Computed values

With DFT (LDA), we obtain for ordered PbTe0.5S0.5 (space group No. 123) a bulk elastic modulus of 56 GPa.
Calculations on Co4Pd3 (space group No. 12) with SevenNet-l3i5 (machine-learned potential) yield a bulk elastic modulus of 164 GPa.